Calculated properties

Compound & Case & Method & Remark & Result \\
\hline
elementary step Si₂H₆* → SiH₃SiH₂* + H* on TaSi₂(101̄2) (Si termination) with CH₃ pre-adsorbed at 7.9 per nm² & lateral cell area: 1.53 nm² & RPBE//rev-vdW-DF2 & not checked against measurements; the surface itself rearranges; an adsorbed state may be short-lived; it may split as it lands; the layer rearranges into a higher form than its reference, and a lower one may exist; the layer has a lower arrangement that the search missed & ΔE of reaction with adsorbates at infinite separation -0.14 eV \\
HfAl₂O₅ in non-crystalline form & reaction Hf-O + HCl → Hf-Cl + H-O of one molecule with one Hf-O bond, at one representative 2.07 Å Hf–O bond, attacked Hf coordinated by 7 O, leaving O by 1 Al and 2 Hf at 109° and 114° to that bond & r²SCAN on r²SCAN+rVV10 geometries & the same calculation in r2SCAN+rVV10 missed its lab check on reaction energies; a learned potential made the glass; other bonds change too; the search is unsure in glasses with a metal; the molecule falls apart with no barrier; the attacked bond doesn't fully break & energy of reaction from the separated gas molecule and glass, negative when energetically favored 2.12 eV \\
2×2 Al adatom structure of clean AlN(0001) & reaction AlCl3(g) → AlCl2* + Cl* (dissociative adsorption; AlCl2 goes to the Al adatom and Cl to the Al rest atom) at an adatom and the nearest rest atom (bare Al and bare Al), lateral cell area of 1.00 nm² & RPBE//r²SCAN+rVV10 & not checked against measurements; one fragment hasn't reached its own site; other bonds change too & reaction energy ΔE, separated reactants → product -1.98 eV \\
α-cristobalite SiO₂(101) surface with 4.9 single silanols/nm² & etch step (*O)2SiCl2 + HCl(g) + H2O(g) → (*O)SiCl3 + *OH + H2O(g) (HCl breaking the Si-O back bond, with H2O as the proton's relay; once the site has reacted with 1 HCl), 1.63 nm² slab model & HSE06-D3(BJ)//r²SCAN+rVV10 with a CCSD(T) cluster correction & not checked against measurements & E_rxn (non-interacting products minus non-interacting reactants) 0.72 eV; ΔE_rxn from isolated reactants to adsorbed products (before desorption) 0.16 eV \\
amorphous Na2Si2O5 & reaction Si-O + HF → Si-F + H-O of one molecule with one Si-O bond, at one 1.67 Å bond picked as typical, with the attacked Si bonded to 4 O, and the leaving O to 2 Si at an angle of 128° to the bond & PBE0-D3(BJ) on r²SCAN+rVV10 geometries & the same calculation in r2SCAN+rVV10 missed its lab check on reaction energies; a learned potential made the glass; other bonds change too; the search is unsure in glasses with a metal & energy of reaction from the separated gas molecule and glass, negative when energetically favored -0.24 eV \\
β-Si₃N₄(0001) with 6.0 surface NH₂ and 6.0 surface NH species per square nanometre & reaction N-SiHCl2* + NH2 → N-SiHCl(NH2)* + Cl (ligand's substitution by a radical; following N-H* + SiHCl3 → N-SiHCl2* + HCl; the grafted Si is bonded to one NH of the surface), lateral cell area of 1.50 nm² & RPBE//r²SCAN+rVV10 & not checked against measurements & reaction energy with both reactants and products at infinite separation 0.21 eV; energy of reaction from isolated reactants to adsorbed products, before any product desorbs -0.78 eV; desorption energy E_des (gaseous product) 0.98 eV \\
surface reaction CH₃CH₂I_ads → C₂H₅_ads + I_ads on Ru(0001) with 2.9 × 10¹⁴ cm⁻² of preadsorbed CH₂CHCH₂ & lateral cell area: 1.02 nm² & RPBE//rev-vdW-DF2 & not checked against measurements & ΔE of reaction with adsorbates at infinite separation -1.11 eV \\
the reaction CHCC* → CCC* + H* on Al/Cu-terminated θ-CuAl2(101) & - & rev-vdW-DF2 & not checked against measurements; the surface itself rearranges & ΔE of reaction with adsorbates at infinite separation 0.69 eV \\
bare Ta(110) surface & reaction WCl4* → WCl3* + Cl* (further dissociation; following WCl5 → WCl4* + Cl*; the grafted W is bonded to four Ta of the surface), lateral cell area of 1.23 nm² & r²SCAN+rVV10 & not checked against measurements; the starting surface has a lower form & reaction energy to the product at the most stable site found -0.60 eV \\
surface reaction AlClF₂_ads → AlF₂_ads + Cl_ads on RuAl(110), Al/Ru termination & - & r²SCAN+rVV10//rev-vdW-DF2 & this method puts whole depositions too far uphill; the slab's lower magnetic state isn't used & ΔE of reaction with adsorbates at infinite separation 0.02 eV \\
Si(100) 2×1 with both atoms of every dimer bearing one Cl & etch step (*Si)2(*SiCl)SiCl + Cl(g) → (*Si)2SiCl2 + *SiCl• (Cl• breaking the Si-Si dimer bond; biaxially strained by +2%), A = 1.23 nm² per surface cell & RPBE//r²SCAN+rVV10 & not checked against measurements; the product isn't quite the equation's; without the halogen atom's spin-orbit coupling & best-site reaction energy, ΔEr, with the separated reactants as the zero of energy -0.97 eV \\
otherwise clean Ge(111)-2×2 with adatoms & reaction Br* + H* → HBr(g) (recombinative desorption) at an adatom and the nearest rest atom (Ge-Br and Sn-H), 1.66 nm² cell & r²SCAN+rVV10 & not checked against measurements & overall reaction energy, products separated 1.22 eV; ΔE(ads. products), pre-desorption reaction energy 0.95 eV; desorption energy E_des (gaseous product) 0.27 eV \\
splitting of surface-bound N2H4 into 2 surface-bound NH2 fragments on rhodium(211) with a pre-existing chlorine coverage of 5.6 atoms per nm² & supercell area of 1.07 nm² & rev-vdW-DF2 & not checked against measurements & ΔE of reaction with adsorbates at infinite separation -0.86 eV \\
HfSi(210) surface reaction SiBrI₂* → SiBrI* + I* (Si-terminated slab, cell edges b < c < a) & - & RPBE//rev-vdW-DF2 & not checked against measurements & ΔE of reaction with adsorbates at infinite separation -0.30 eV \\
InGaZnO₄ in non-crystalline form & reaction Ga-O + H2O → Ga-OH + H-O of one molecule with one Ga-O bond, at one 2.13 Å bond picked for a low transition state, with the attacked Ga bonded to 5 O, and the leaving O to 2 Zn, 1 In and 1 Ga at angles of 93°, 121° and 129° to the bond & rev-vdW-DF2 on r²SCAN+rVV10 geometries & the same calculation in r2SCAN+rVV10 missed its lab check on reaction energies; a learned potential made the glass; other bonds change too; the search is unsure in glasses with a metal; the molecule falls apart with no barrier & energy of reaction from the separated gas molecule and glass, negative when energetically favored -0.07 eV \\
the reaction CH3CH(CH3)O* → CH3C(CH3)O* + H* on Si/Ti-terminated Ti5Si3(0001) & - & optB88-vdW//rev-vdW-DF2 & not checked against measurements; the program warned about an electronic state & ΔE of reaction with adsorbates at infinite separation -0.45 eV \\
NH₃(ads) → NH₂(ads) + H(ads) on Si-terminated Mo₅Si₃(110) & - & RPBE//rev-vdW-DF2 & not checked against measurements & ΔE of reaction with adsorbates at infinite separation -0.74 eV \\
hydroxylated monoclinic HfO₂ (1̄11) with terminal OH, bridging OH and H₂O densities of 2.3, 2.3 and 2.3 nm⁻² respectively & reaction O-H* + SiH2(NEt2)2 → O-SiH2(NEt2)* + HNEt2 (first ligand exchange), lateral cell area of 1.31 nm² & HSE06-D3(BJ)//r²SCAN+rVV10 & not checked against measurements; other bonds change too & reaction energy with both reactants and products at infinite separation -0.51 eV; energy of reaction from isolated reactants to adsorbed products, before any product desorbs -0.97 eV; desorption energy E_des (gaseous product) 0.45 eV \\
C–SiI₃ bond scission in cyclo[C(CH₂CH₃)(SiI₃)CHCHCHCH]* giving (EtCp)* + SiI₃* on Ni/Si-terminated NiSi(010) (lattice axes b < a < c) & - & optB88-vdW//rev-vdW-DF2 & not checked against measurements; an adsorbate has partly split & ΔE of reaction with adsorbates at infinite separation -1.59 eV \\
CH₃CNCH₃* → CH₃NCCH₂* + H* on Al/Cu-terminated η2-CuAl(001) (axes b < c < a) & - & rev-vdW-DF2 & not checked against measurements & ΔE of reaction with adsorbates at infinite separation 0.12 eV \\
hydroxylated anatase TiO2(001), with 4.7 terminal OH per nm² & reaction O-H* + Ti(NEtMe)4 → O-Ti(NEtMe)3* + HNEtMe (first ligand exchange), 1.28 nm² cell & RPBE//r²SCAN+rVV10 & not checked against measurements & reaction energy with both reactants and products at infinite separation -0.47 eV; reaction energy at the most stable site found, from separated reactants to separated products -0.66 eV; energy of reaction from isolated reactants to adsorbed products, before any product desorbs 0.63 eV; desorption energy E_des (gaseous product) -1.11 eV \\
reaction Ni(CH3CH(CH2)CH3)(tmeda)Cl* → Ni(tmeda)Cl* + CH3CH(CH2)CH3* on Al-terminated NiAl(100) & tmeda: tetramethylethylenediamine & optB88-vdW//rev-vdW-DF2 & this method puts whole depositions too far uphill & ΔE of reaction with adsorbates at infinite separation -3.19 eV \\
CHCCHCC* dissociation to CCCHCC* and H* on the Al/Co-terminated CoAl(110) surface at a preadsorbed I coverage of 3.3 nm⁻² & lateral cell area: 0.91 nm² & r²SCAN+rVV10//rev-vdW-DF2 & not checked against measurements; the slab's lower magnetic state isn't used & ΔE of reaction with adsorbates at infinite separation 0.16 eV \\
reaction Hf(N(CH3)2)4(NH)* → Hf(N(CH3)2)3(NH)* + N(CH3)2* on Hf/N-terminated HfN(100) & - & r²SCAN+rVV10//rev-vdW-DF2 & this method puts whole depositions too far uphill & ΔE of reaction with adsorbates at infinite separation -0.22 eV \\
on-surface decomposition of Al(N(CH₃)₂)3Br* to Al(N(CH₃)₂)3* and Br* on D0₂₃ ZrAl₃(110) with Al termination & - & r²SCAN+rVV10//rev-vdW-DF2 & this method puts whole depositions too far uphill & ΔE of reaction with adsorbates at infinite separation -0.53 eV \\
the reaction SiI3CH3* → CH3* + SiI3* on Si-terminated hexagonal MoSi2(10-11) & - & RPBE//rev-vdW-DF2 & not checked against measurements; the surface itself rearranges; an adsorbate has partly split & ΔE of reaction with adsorbates at infinite separation -0.22 eV \\
amorphous hydrogenated silicon carbide (a-SiC:H) containing 42 at.% hydrogen (Si₄₀C₄₄H₆₀ model) & reaction Si-H + HBr → Si-Br + H2 of one molecule with one Si-H bond, minimum from a search over such bonds & PBE0-D3(BJ) on r²SCAN+rVV10 geometries & the same calculation in r2SCAN+rVV10 missed its lab check on reaction energies; the glass is a bond-switching model & E(reacted glass) + E(gas-phase by-product) − E(pristine glass) − E(gas-phase reactant) -1.11 eV \\
c(4×4)β reconstruction of clean GaAs(001) & reaction NH2N(CH3)2(g) → NH2* + N(CH3)2* (dissociative adsorption) at the two atoms of one dimer (bare As and bare As), middle dimer of the dimer group, 1.28 nm² slab cell & r²SCAN+rVV10 & not checked against measurements; other bonds change too & reaction energy ΔE, separated reactants → product -0.13 eV \\
the reaction CH3C(CH)NH2* → CH3C(C)NH2* + H* on Pt(111) & - & r²SCAN+rVV10//rev-vdW-DF2 & not checked against measurements & ΔE of reaction with adsorbates at infinite separation -0.40 eV \\
otherwise H-passivated 3C-SiC(001)-2×1 & reaction H(g) + NH2* → NH* + H2(g) (abstraction by a radical) at a surface Si atom, neighbouring Si site occupied by H, cell area 1.52 nm² & r²SCAN+rVV10 & not checked against measurements & reaction energy with both reactants and products at infinite separation -0.19 eV; energy of reaction from isolated reactants to adsorbed products, before any product desorbs -0.25 eV; desorption energy E_des (gaseous product) 0.06 eV \\
(2×1) Si₀.₅Ge₀.₅(100) with one hydrogen atom chemisorbed on each atom of the surface dimers & etch step (*Si)2GeH2 → the surface without it + GeH2(g) (GeH2 leaving; once the site has reacted with 1 H2), at the Ge that starts bonded to H at 1.53, H at 1.54, Si at 2.39 and Si at 2.40 Å, whose 2.40 Å bond breaks, whose 2.39 Å bond breaks, 1.22 nm² cell & RPBE//r²SCAN+rVV10 & r2SCAN+rVV10 missed its lab check on desorption; one random arrangement of the alloy & ΔE for the reaction giving separated products 3.25 eV \\
hydroxylated rutile SnO₂(110) with 4.7 terminal OH and 4.7 μ-OH per nm² & reaction O-H* + O-Sn(OMe)3* → (O)2Sn(OMe)2* + MeOH (later ligand exchange; following O-H* + Sn(OMe)4 → O-Sn(OMe)3* + MeOH; the grafted Sn is bonded to one O and one OH of the surface), lateral cell area of 1.29 nm² & RPBE//r²SCAN+rVV10 & not checked against measurements; sensitive to the slab's thickness; the starting surface has a lower form & overall reaction energy, products separated 0.36 eV; reaction energy to infinitely separated products (best site among those sampled) 0.50 eV; ΔE(ads. products), pre-desorption reaction energy 0.28 eV; desorption energy E_des (gaseous product) 0.08 eV \\